## Ni9Si (space group P-1)
DFT (r2SCAN) results
G: 96 GPa
elastic modulus: 251 GPa